Simulation summary

| Crystal | System | Theory | Remark | Result |
|---|---|---|---|---|
| gaseous Mo(O2CH) | name: (formato)molybdenum | ωB97M-V//ωB97X-D3(BJ) | not checked against measurements; a ground state's spin is unsure | adiabatic electron affinity 0.98 eV; anion vertical detachment energy 1.42 eV |
| gaseous CF3O | name: trifluoromethoxy radical | ωB97M-V//ωB97X-D3(BJ) | - | adiabatic electron affinity 4.44 eV |
| gaseous AlMe(hfac) | name: (hexafluoroacetylacetonato)(methyl)aluminium | B2GP-PLYP-D3(BJ)//ωB97X-D3(BJ) | not checked against measurements; a ground state's spin is unsure | adiabatic electron affinity 1.48 eV; anion vertical detachment energy 1.95 eV |
| gaseous SiH3SiH2N(CH(CH3)2)CHCH3 | - | ωB97M-V//ωB97X-D3(BJ) | not checked against measurements | adiabatic electron affinity (the anion is rearranged) 1.31 eV |
| gaseous Al(SiMe3) | name: (trimethylsilyl)aluminium | ωB97M-V//ωB97X-D3(BJ) | not checked against measurements | adiabatic electron affinity 0.46 eV |
| gaseous NEt | name: ethylnitrene | PBE0-D3(BJ)//ωB97X-D3(BJ) | this method's mean absolute error is over its lab check's limit | adiabatic electron affinity 0.20 eV |
| gaseous CH | name: methylidyne | PBE0-D3(BJ)//ωB97X-D3(BJ) | this method's mean absolute error is over its lab check's limit | adiabatic electron affinity 1.39 eV |
| gaseous CoCp(NH3) | name: ammine(cyclopentadienyl)cobalt | ωB97M-V//ωB97X-D3(BJ) | not checked against measurements; a structure keeps a stray imaginary mode; the ion is at best metastable; a dipole-bound anion wouldn't show in this basis | adiabatic electron affinity (the anion is in loosely held pieces) -0.50 eV |
| gaseous Cu(acac)(OH2) | name: (acetylacetonato)(aqua)copper | PBE0-D3(BJ)//ωB97X-D3(BJ) | not checked against measurements | adiabatic electron affinity (the anion is in loosely held pieces) 0.23 eV; anion vertical detachment energy (the anion is in loosely held pieces) 1.30 eV |
| gaseous SiMeCl2 | name: dichloro(methyl)silicon | PBE0-D3(BJ)//ωB97X-D3(BJ) | this method's mean absolute error is over its lab check's limit | adiabatic electron affinity 2.05 eV |
| gaseous CoCp(C2H4)2 | name: (cyclopentadienyl)bis(ethylene)cobalt | B2GP-PLYP-D3(BJ)//ωB97X-D3(BJ) | not checked against measurements; the double hybrid and the other functionals disagree | adiabatic electron affinity -1.48 eV; anion vertical detachment energy -0.07 eV |
| gaseous AsH(NEtMe) | name: (ethylmethylamido)hydridoarsenic | ωB97M-V//ωB97X-D3(BJ) | not checked against measurements | adiabatic electron affinity 0.94 eV |
| gaseous CH3CH2CH2CH2CH2CH2CH2CH2 | - | ωB97M-V//ωB97X-D3(BJ) | not checked against measurements | adiabatic electron affinity 0.02 eV |
| gaseous RhCp(C2H4)2 | name: (cyclopentadienyl)bis(ethylene)rhodium | ωB97M-V//ωB97X-D3(BJ) | not checked against measurements; the ion is at best metastable | adiabatic electron affinity -0.10 eV; anion vertical detachment energy 0.56 eV |
| gaseous TiCl4(PH3) | name: tetrachloro(phosphine)titanium | ωB97M-V//ωB97X-D3(BJ) | not checked against measurements; far from the other functionals | adiabatic electron affinity 3.05 eV; anion vertical detachment energy 3.43 eV |
| gaseous MoOCl2(NHMe2) | name: dichloro(dimethylamine)oxomolybdenum | ωB97M-V//ωB97X-D3(BJ) | not checked against measurements; a ground state's spin is unsure | adiabatic electron affinity 1.21 eV |
| gaseous RhClBr2 | name: dibromochlororhodium | B2GP-PLYP-D3(BJ)//ωB97X-D3(BJ) | not checked against measurements; a ground state's spin is unsure | adiabatic electron affinity 3.81 eV |
| gaseous MoSF | name: fluorosulfidomolybdenum | PBE0-D3(BJ)//ωB97X-D3(BJ) | not checked against measurements; a ground state's spin is unsure | adiabatic electron affinity 1.71 eV; anion vertical detachment energy 1.92 eV |
| gaseous ZrCpH | name: (cyclopentadienyl)hydridozirconium | B2GP-PLYP-D3(BJ)//ωB97X-D3(BJ) | not checked against measurements; a ground state's spin is unsure | adiabatic electron affinity 0.47 eV; anion vertical detachment energy 0.47 eV |
| gaseous Zr(MeCp)2(OMe) | name: methoxobis(methylcyclopentadienyl)zirconium | B2GP-PLYP-D3(BJ)//ωB97X-D3(BJ) | not checked against measurements; more diffuse functions might bind the anion more | adiabatic electron affinity 0.17 eV; anion vertical detachment energy 0.26 eV |
| gaseous Ir(C2H4) | name: (ethylene)iridium | PBE0-D3(BJ)//ωB97X-D3(BJ) | not checked against measurements; a ground state's spin is unsure | adiabatic electron affinity 0.64 eV; anion vertical detachment energy 0.63 eV |
| gaseous SnMe3(SiH3) | name: trimethyl(silyl)tin | ωB97M-V//ωB97X-D3(BJ) | not checked against measurements; the ion is at best metastable | adiabatic electron affinity -0.28 eV; anion vertical detachment energy 0.96 eV |
| gaseous ZnEt(OEt) | name: ethoxo(ethyl)zinc | ωB97M-V//ωB97X-D3(BJ) | not checked against measurements; the ion is at best metastable | adiabatic electron affinity -0.13 eV; anion vertical detachment energy 0.76 eV |
| gaseous Co(CNMe) | name: (methyl isocyanide)cobalt | ωB97M-V//ωB97X-D3(BJ) | not checked against measurements; spin-contaminated; a ground state's spin is unsure | adiabatic electron affinity 0.32 eV |
| gaseous iPr-amd | name: the neutral radical of the N,N'-diisopropylacetamidinato ligand | ωB97M-V//ωB97X-D3(BJ) | - | adiabatic electron affinity 1.90 eV |
| gaseous NSi2H6 | name: disilylaminyl radical | CCSD(T)//ωB97X-D3(BJ) | - | adiabatic electron affinity 3.04 eV |
| gaseous GaH3(NH3) | name: amminetrihydridogallium | r²SCAN-D4//ωB97X-D3(BJ) | not checked against measurements; the ion is at best metastable; a dipole-bound anion wouldn't show in this basis | adiabatic electron affinity (the anion is in loosely held pieces) -0.22 eV |
| gaseous TaPhF3 | name: trifluoro(phenyl)tantalum | ωB97M-V//ωB97X-D3(BJ) | not checked against measurements | adiabatic electron affinity 1.43 eV |
| gaseous CH3CH2OCH2CH2 | - | ωB97M-V//ωB97X-D3(BJ) | not checked against measurements | adiabatic electron affinity (the anion is in loosely held pieces) 1.13 eV |
| gaseous Mo(PMe3)2 | name: bis(trimethylphosphine)molybdenum | ωB97M-V//ωB97X-D3(BJ) | not checked against measurements; a ground state's spin is unsure; more diffuse functions might bind the anion more; the ion is at best metastable | adiabatic electron affinity -0.38 eV; anion vertical detachment energy 0.13 eV |
| gaseous MoF3 | name: molybdenum trifluoride | PBE0-D3(BJ)//ωB97X-D3(BJ) | not checked against measurements; a ground state's spin is unsure | adiabatic electron affinity 1.20 eV; anion vertical detachment energy 2.31 eV |
| gaseous CF3CFCH2OH | - | ωB97M-V//ωB97X-D3(BJ) | not checked against measurements | adiabatic electron affinity 1.90 eV |